DFT results

Q: What does PET-MAD-S 1.6 (machine-learned potential) give for In6N5As [Cm]?
A: The minimum optical phonon frequency ω_min at the Γ point (imaginary modes negative) is 51.02 1/cm.

Task: estimate the r2SCAN result for Sc4InN5 [R-3m].
Answer: minimum optical phonon frequency ω_min at the Γ point (imaginary modes negative) 101.6 1/cm